PBEsol+DMFT at 600 K predicts that the strontium manganese chloride SrMnCl4 [I41/a] (double counting: following, kelvin: 600) has a site-averaged persistent magnetic moment μ_Mn in DMFT of 4.9 μB.
PBEsol+DMFT at 600 K predicts that the yttrium manganese oxide YMn7O12 [Im-3] has a site-averaged persistent magnetic moment μ_Mn in DMFT of 3.9 μB.
PBEsol+DMFT at 600 K predicts that the lithium manganese chloride LiMnCl3 [R-3] (double counting: following, kelvin: 600) has a site-averaged persistent magnetic moment μ_Mn in DMFT of 4.9 μB.